- low quartz (SiO2), (Ge_Si + C_Si) complex, charge 0, C1 symmetry, local vibrational mode: the 2nd highest of 5, in a phonon gap: PBEsol at r²SCAN's lattice (remark: its lab check passed, but had no case like this) harmonic wavenumber 992 cm-1
- otherwise hydrogen-saturated 2×1 silicon (001) surface, band of the antisymmetric deformation of SiH3 bonded to Si (mixed with the antisymmetric deformation of SiH3 bonded to Ge; 2 modes per cell) at the reacting site after the step Si2H6(g) → SiH3* + SiH3* (at the two atoms of one dimer (bare Si and bare Ge)), 2.4 nm² cell: rev-vdW-DF2 (remark: the product may have lower forms) harmonic wavenumber (intensity-weighted mean) 902 cm-1